Calculated properties

formula  symmetry  functional  formation energy from the elements [eV per atom]
Al3PAsSb  P3m1  PET-OMat-S (machine-learned potential)  -0.36
monoclinic Al2InMg2Rh  C2/m  PET-MAD-S 1.6 (machine-learned potential)  -0.36
tetragonal CoIrRhW  I-4m2  DFT-r2SCAN  -0.21
SrCdO2  P4/mmm  DFT-PBEsol  -1.90